Computed values

At the PET-OMat-S (machine-learned potential) level, tetragonal ordered In0.5Ga0.5BN2 (I-42m) shows an E_f of -0.24 eV/atom.
At the GGA-PBEsol level, monoclinic Zr6ScGa2C3 (C2/m) shows an E_f of -0.64 eV/atom.